DFT-PBE predicts that Sb in Pm-3m (started as P21/m) (remark: doubtful: it includes the strain energy of another functional's geometry) has an energy relative to the Pm-3m structure of -10.29 meV/atom.

DFT-r2SCAN predicts that cubic BaZrO3 in Pm-3m (started as P4mm) has an energy relative to the Pm-3m structure of 0.00 meV/atom.

LDA+U predicts that SrTiO3 in P4mm (remark: doubtful: it includes the strain energy of another functional's geometry) has an energy relative to the Pm-3m structure of 0.21 meV/atom.

PW91 gives orthorhombic SrZrO3 in Pnma (remark: doubtful: it includes the strain energy of another functional's geometry) an energy relative to the Pm-3m structure of -42.70 meV/atom.

DFT-PBE predicts that hexagonal YAlO3 in P63/mmc (remark: doubtful: it includes the strain energy of another functional's geometry) has an energy relative to the Pm-3m structure of -78.73 meV/atom.

DFT-PBEsol predicts that white tin (Sn) (remark: doubtful) has an energy relative to the Pm-3m structure of -59.39 meV/atom.

DFT-PBEsol predicts that PbHfO3 in P4mm has an energy relative to the Pm-3m structure of -23.72 meV/atom.

PET-OMat-S (machine-learned potential) predicts that YF3 in Pm-3m (input symmetry: R32, No. 155) has an energy relative to the Pm-3m structure of -0.31 meV/atom.

DFT (LDA) predicts that alpha-WO3 in P4/nmm (remark: doubtful: it includes the strain energy of another functional's geometry) has an energy relative to the Pm-3m structure of -25.46 meV/atom.

DFT (LDA) gives CsPbF3 in Amm2 (remark: doubtful: it includes the strain energy of another functional's geometry) an energy relative to the Pm-3m structure of -9.57 meV/atom.

PET-OMat-S+D3(BJ) (machine-learned potential) gives CsHgBr3 in P6_3/mmc an energy relative to the Pm-3m structure of -4.02 meV/atom.

LAK predicts that PbZrO3 in P4mm (remark: doubtful: it includes the strain energy of another functional's geometry) has an energy relative to the Pm-3m structure of -45.02 meV/atom.